At the PET-OMat-S (machine-learned potential) level, K2Au4AsP in Pc (2 + 2 superlattice) (remark: doubtful: it relaxed to a cell whose proportions differ from the given one's by over 8%) shows a bulk elastic modulus of 24 GPa.
According to r²SCAN, C11b Cr2Al in I4/mmm has a bulk elastic modulus of 200 GPa.
According to PBEsol, CaUSi4 in Pmma (superlattice with a 2 + 2 repeat) (remark: not the ground state) has a bulk elastic modulus of 96 GPa.
According to MACE-MPA-0 (machine-learned potential), La2FeIrPd2Sb4 in P21/m (2 + 2 superlattice) has a bulk elastic modulus of 98 GPa.